According to rev-vdW-DF2//r²SCAN+rVV10, the reaction O-HfCl3* + MeNH2 → O-HfCl2(NHMe)* + HCl (co-reactant's ligand exchange; following O-H* + HfCl4 → O-HfCl3* + HCl; the grafted Hf is bonded to one O and one OH of the surface) on α-cristobalite SiO<sub>2</sub>(101) with single silanols (one OH per surface Si) at 4.9 per nm² (surface supercell of 1.63 nm²) (remark: not checked against measurements) has an adsorption energy before reaction, E(adsorbed) − E(separated) of -1.26 eV, a reaction energy ΔE, separated reactants → separated products of 0.81 eV, an energy of the separated products relative to the separated reactants, at the best site found of 0.72 eV, a pre-desorption reaction energy, from separated reactants to adsorbed products of 0.53 eV and an E<sub>des</sub> (product) of 0.28 eV. At the r²SCAN+rVV10 level, the reaction SiH4(g) → SiH3* + H* (dissociative adsorption) at two neighbouring rebonded atoms at a step's foot (bare Si and bare Si) on otherwise H-covered Si(001)-(2×1) with SB steps (rebonded) (surface supercell of 4.73 nm²) (remark: not checked against measurements) shows an adsorption energy before reaction, E(adsorbed) − E(separated) of -0.21 eV and a reaction energy ΔE, separated reactants → product of -2.49 eV. At the ωB97M-V//r²SCAN+rVV10 with a CCSD(T) cluster correction level, the reaction GeH2(g) + H* → GeH3* (insertion in a surface bond) at a surface Ge atom on H-covered Ge(111) (1.25 nm² cell) (remark: not checked against measurements) shows an adsorption energy before reaction, E(adsorbed) − E(separated) of -0.63 eV and a reaction energy ΔE, separated reactants → product of -2.25 eV. At the rev-vdW-DF2//r²SCAN+rVV10 level, the reaction Si2H6(g) + H* → SiH3* + SiH4(g) (exchange with a surface group; the molecule's Si atom gives one of its own H atoms to the leaving group, and takes the surface's) at a surface Si atom on H-covered Si(001)-2×1, with one Ge atom just under the site (surface supercell of 2.36 nm²) (remark: not checked against measurements) shows an adsorption energy before reaction, E(adsorbed) − E(separated) of -0.35 eV, a reaction energy ΔE, separated reactants → separated products of -0.32 eV, a pre-desorption reaction energy, from separated reactants to adsorbed products of -0.46 eV and an E<sub>des</sub> (product) of 0.13 eV.